Formula; Case; Theory; Remark; Initial-state O 1s core-level shift (CLS) from the mean O binding energy in the defect-free film [eV]; Initial-state O 1s core-level shift (CLS) from the same atom's binding energy in the pristine structure [eV]
low-density amorphous InGaZnO4 (5.53 g/cm³); "O atom (bonded to 2 In and 1 Ga; 1.96 Å from the defect) at interstitial H (charge -1; as a hydroxyl; nearest metals Zn at 2.6 Å, In at 2.8 Å, Ga at 2.9 Å, Ga at 2.9 Å and In at 3.1 Å)"; r²SCAN; "not checked against measurements; a learned potential made the glass; it may ionize in a larger cell; metals trap two of the electrons, and in HSE06 such forms are almost never as stable as charge +1; without the cell's charged background, about 0.2 eV higher per unit of positive charge; with the core hole its sign may differ"; -0.13; 0.25